{"formula": "gas-phase DEA pathway of SiF(NH2) with SiF⁻ as the ionic fragment and NH2 as the neutral fragment", "xc": "r2SCAN-D4//ωB97X-D3(BJ)", "remark": "not checked against measurements", "thermochemical threshold energy at 0 K [eV]": 3.44}
{"formula": "TiN(100) (clean surface)", "case": "C atom (bonded to 3 H and N; one of 2 alike) of intact adsorbed HNMe2, coverage 0.86 per nm²", "xc": "PBEsol ΔSCF on r2SCAN+rVV10 geometries", "remark": "not checked against measurements; the hole is probably overscreened in this small cell", "core-level C 1s binding-energy shift (relative to C bonded to 3 H and N in gaseous HNMe2, after adding the adsorbate-free surface's work function) [eV]": -1.54}